Computed values

Formula, Symmetry, System, Method, Result
intermetallic Au₃Ag₈, -, "(100) surface slab, about 9 Å thick ({510} on the underlying cubic axes), with Cu for the outermost Ag", DFT-LDA, work function Φ 4.60 eV
rhombohedral La₃ZnN (lanthanum zinc nitride), #167, "O-for-N substitution, 1 in 6", GGA-PBEsol, mean density of states in a window of roughly ±0.4 eV centred on EF 0.734 states/eV per atom
tetragonal Hf₂CrN₃ (hafnium chromium nitride), #139, "(001) surface, 19.7 Å film", r2SCAN+rVV10, mean density of states in a window of roughly ±0.2 eV centred on EF 0.259 states/eV per atom; spin polarization near the Fermi level 10.43 %; largest atomic spin magnetic moment 3.096 Bohr magnetons
intermetallic PdNi₄, -, "(110) surface slab, about 9 Å thick ({100} on the underlying cubic axes), with Pt for the outermost Pd", GGA-PBEsol, work function Φ 5.25 eV
LaCoIrGe2, I-4m2, "(100) surface, 8.2 Å film", r2SCAN+rVV10, surface energy σ 1.69 J/m²
CaSCl, C2/m, -, HSE06+D3, unit cell dimension a 7.199 angstrom; b 5.146 angstrom; c-axis length 7.626 angstrom; mass density 2.535 g/cm^3; average nearest-neighbor distance 2.597 angstrom; ⟨dNN⟩ for S 2.076 angstrom
tetragonal intermetallic Ni₃Sn, #139, "(100) surface, 7.5 Å film", HSE, mean density of states in a window of roughly ±0.2 eV centred on EF 0.528 states/eV per atom
rhombohedral intermetallic TiTaCo₃Cu, #160, -, r²SCAN, mean density of states in a window of roughly ±0.4 eV centred on EF 1.237 states/eV per atom